Computed values

compound; space group; functional; remark; energy relative to the Pnnm phase [meV/atom]
InS; #186; r²SCAN; -; 311.0
FeTe2; #194; SevenNet-0 (machine-learned potential); doubtful: it includes the strain energy of another functional's geometry; 146.1
CoSb2; #205; r²SCAN; doubtful: it includes the strain energy of another functional's geometry; 172.1
CoTe2; P-3m1; MACE-MPA-0 (machine-learned potential); doubtful: it includes the strain energy of another functional's geometry; -5.79
FeSb2; #140; LDA; "not the ground state; doubtful: it includes the strain energy of another functional's geometry"; 224.5
pyrite-type FeSe2; -; LDA; doubtful: it includes the strain energy of another functional's geometry; 17.82